Computed values

A germanium substitutional on aluminum neighboring an oxygen vacancy in α-alumina (net spin moment: 1 μB for charge 0, 0 μB for charge -1) was studied in DFT-r2SCAN (remark: such barriers missed their lab check, and real ones can be far lower), where its classical electron capture barrier at charge 0 from the configuration coordinate diagram equals 0.08 eV and its Marcus-theory energy barrier to electron capture, initial charge 0 equals 0.08 eV.
Within r2SCAN+rVV10, a gain peak (mostly the umbrella of CH3 bonded to N) in the infrared difference spectrum (after less before, reacting groups only, field normal to the surface, 20 cm-1 line width) of the step SiMe3(NMe2) → SiMe3* + NMe2* on bare MgO(100) (1.4 nm² cell) (remark: such values missed their lab check in r2SCAN+rVV10; the product may have lower forms) is found to have a harm. freq. of 1429 1/cm.
A surface N atom (bonded to H and 2 Si; 0.3 Å below the adsorbate-free surface's top heavy atom) beside reacted Ta(NMe2)5 (split into C8H23N4Ta (on N and Si), H (on N) and C2H6N (on Si)) on bare β-Si3N4 (0001) surface (at a coverage of 0.67/nm²) was studied in r2SCAN ΔSCF on r2SCAN+rVV10 geometries (remark: its lab check passed, but had no case like this; the surface is metastable, as it has a lower form; other products may be lower), where its binding energy Eb of the nitrogen 1s level with respect to the vacuum level of the surface without adsorbates (calibrated to one measured line) equals 403.43 eV, its N 1s relative binding energy (substrate line set to zero) equals 0.79 eV, its initial-state N 1s chemical shift referenced to the substrate signal equals 0.39 eV and its N 1s core-level shift from the substrate line (final-state part only) equals 0.40 eV.
Within r2SCAN molecular dynamics, one impact of a neutral 50 eV Ar atom on Si(111):CH3 (1 ML, atop every top Si) (normally incident, straight-line path 1.03 Å from one H at a height of 2.3 Å above the top and 1.30 Å from a second H at a height of 2.3 Å above the top, Ts = 0 K, depth positive into the host from its highest atom, negative above) (remark: one trajectory, not a mean) is found to have a potential energy gain after 27.5 fs of 5.33 eV, a potential energy gain after 32.2 fs of 9.30 eV, a potential energy gain after 54.1 fs of 16.47 eV, a potential energy gain after 62.1 fs of 28.33 eV, a potential energy gain after 88.6 fs of 20.72 eV and a potential energy gain after 187.4 fs of 27.72 eV.
Within RPBE + harmonic transition-state theory on rescaled r2SCAN geometries and vibrations, one additional Ar atom incorporated in an amorphous WSi2 matrix (avg. over cells, w/o tunneling) (remark: not checked against measurements; a site's energy may be too low, if the glass itself settled; a cell of the glass isn't fully settled; the settled glass's own saddles weren't calculated, which makes the barrier unsure; a most stable site has a host atom moved to another place, and a lower one may have been missed; the chain of hops may not join up in DFT; mostly host atoms move at a saddle, so the prefactor is poor; for H in metallic glasses such barriers are mostly above the measured ones; a learned potential made the glass; may be off by several orders of magnitude) is found to have a common logarithm of the diffusion coefficient D (m² s⁻¹) at 25 °C of -80.9, a common logarithm of the diffusion coefficient D (m² s⁻¹) at 100 °C of -66.0 and a common logarithm of the diffusion coefficient D (m² s⁻¹) at 400 °C of -39.6.
Within a mean-field microkinetic model on optB88-vdW//rev-vdW-DF2 (worse than guessing on published processes), thermal ALD of Ni onto the Ni(111) surface, NiCp(NO) pulse then H2 pulse (doses: 10 Pa for 2 s then 100 Pa for 10 s, with 5 s purges) (remark: this model missed its lab check; the model has no sink for the precursor's carbon, so any that stays limits growth; self-limited growth) is found to have a net areal density of Ni atoms added per cycle at 300 °C of 3.4 atoms/nm² and a net areal density of Ni atoms added per cycle at 400 °C of 3.6 atoms/nm².
Within ωB97M-V/SMD//B3LYP-D4, acid hydrolysis of the W–O bond in the WO3 cluster model WO2(OH)-OWO2OH by aqueous H3O⁺ (1 M etchant, +3 explicit H2O, hydrolytic cleavage) (remark: this method missed its lab check; includes the metal's uptake of water; the metal may hold too few waters; forms with a further bridge, which can be much lower, were left out) is found to have an electronic energy of the reactant complex relative to the isolated reactants of -106.3 kJ/mol, a ΔE‡ for W–O cleavage relative to separated reactants of -58.5 kJ/mol and an electronic energy ΔE of the product complex referenced to the free reactants of -67.6 kJ/mol.
Ti substituting for Sc at the coincidence interface of Al3Sc(111) with Ti-terminated TiN(111) (interfacial solute density of one atom per 0.87 nm², 1:4 surface cells in coincidence at 0°, TiN side strained by -3.4% and -3.4%) was studied in RPBE (remark: the same calculation in r2SCAN missed its lab check; an idealized interface, with no sites tried inside the TiN; the conductor would break within itself first), where its Rice-Wang change in cleavage work per impurity atom (negative when embrittling), impurity left on the Al3Sc side of the cleaved interface equals 0.07 eV.
An O atom (bonded to 1 In and 3 Zn; 2.85 Å from the defect) at an O vacancy holding two H (charge 0; as two H on metals; the missing O was bonded to 1 In and 3 Zn; nearest metals Zn at 1.8 Å, In at 1.8 Å, Zn at 2.2 Å, Zn at 2.7 Å and In at 3.2 Å) in amorphous In-Zn-O with In:Zn = 1:2 was studied in DFT-r2SCAN (remark: such values missed their lab check; a learned potential made the glass), where its C_Q(¹⁷O) equals 2.47 MHz and its η (EFG) equals 0.74.
Within DD-r2SCAN, a nitrogen substitutional on oxygen neighboring a tungsten substitutional on hafnium in ordered Hf0.5Zr0.5O2 (Pc, no. 7) (chemically ordered alloy, most stable configuration at every charge state) (remark: the supercell may bias an open shell's anisotropy; not checked against measurements) is found to have a dE_f/dε_∥ ((001) biaxial strain, tension positive, charge state -1, EF = E_VBM) of 9 meV/% and a formation energy change per unit tensile strain under [100] uniaxial stress, q = -1, EF at the valence band maximum of 34 meV/%.
Within r2SCAN+rVV10//rev-vdW-DF2, the reaction AlI3* + NiCl2* → AlClI3* + NiCl* on Al-terminated NiAl(100) (remark: this method puts whole depositions too far uphill; an adsorbate has partly split) is found to have an energy change of the surface reaction, each species adsorbed on its own of -0.15 eV.
Within DFT-r2SCAN, Zr_Ta in a-Ta50N32O18 (arithmetic mean over sites) (remark: not checked against measurements; a learned potential made the glass; sites were chosen for an easy hop of the host's atom) is found to have a defect-pair binding energy with a neighbouring V_Ta (positive: attractive, negative: repulsive) of 0.38 eV, a barrier to jump into a neighbouring Ta vacancy of 0.85 eV and a vacancy-hop activation energy relative to Ta self-diffusion (migration barrier difference minus binding energy) of -1.02 eV.